formula, symmetry, method, ΔE_f [eV atom⁻¹]
Cs6Bi4O9, "P-1, triclinic", DFT-r2SCAN, -1.46